We ran r2SCAN on an O atom (bonded to 2 In and 1 Ga; 3.80 Å from the defect) at an O vacancy holding two H (charge +2; as one H on metal and a hydroxyl; the missing O was bonded to 3 In; nearest metals In at 2.0 Å, In at 2.1 Å, In at 2.3 Å, Zn at 3.1 Å and In at 3.2 Å) in amorphous InGaZnO4 (remark: such values missed their lab check; a learned potential made the glass) and found that its oxygen-17 quadrupolar coupling C_Q is 5.11 MHz and its EFG asymmetry parameter η is 0.54.